Calculated properties

formula  case  functional  remark  result
INT2 for Si–Ge bond cleavage in Si(OH)3-Ge(SiH3)3 (SiGe cluster model) by aqueous HF2⁻  3 further explicit waters, etchant at 1 mol/L, associative path; at this point: with the bond broken and a new group on the center  B3LYP-D4/C-PCM  -  internuclear distance of the scissile Si–Ge bond to the leaving group 4.218 Å; new Si–F bond length 1.611 Å; angle between the newly bound group and the leaving group at the reaction center 102 °
low-cristobalite SiO2(101) with 4.9 single silanol groups per square nanometre  reaction O-Mn(EtCp)* + N2H4 → O-Mn(NHNH2)* + EtCpH (co-reactant's ligand exchange; following O-H* + Mn(EtCp)2 → O-Mn(EtCp)* + EtCpH; the grafted Mn is bonded to one O and one OH of the surface), surface cell area 1.63 nm²  rev-vdW-DF2//r2SCAN+rVV10  r2SCAN+rVV10 missed its lab check on barriers  ΔE‡ (from the adsorbed state) 0.91 eV; apparent activation energy (TS relative to the separated reactants) 0.08 eV; barrier for the back reaction of the adsorbed products 0.27 eV; overall energy barrier including desorption (largest rise from any state to a later one) 1.46 eV